Calculated properties

At the MACE-MPA-0 (machine-learned potential) level, monoclinic Li2 Mg1 S4 Sn1 [Pc, No. 7] (remark: without LO-TO splitting) shows an ω<sub>max</sub>(Γ) of 379 cm^-1.
At the SevenNet-0 (machine-learned potential) level, YIrAl6 [P4/mmm] (remark: without LO-TO splitting) shows an ω<sub>max</sub>(Γ) of 441 cm^-1.
At the DFT-PBEsol level, Hg2TlAlCl4 [Cm] (remark: without LO-TO splitting) shows an ω<sub>max</sub>(Γ) of 490 cm^-1.
According to MACE-MPA-0 (machine-learned potential), trigonal Ge2 Hf1 Zr2 [P3m1, No. 156] (remark: without LO-TO splitting) has an ω<sub>max</sub>(Γ) of 240 cm^-1.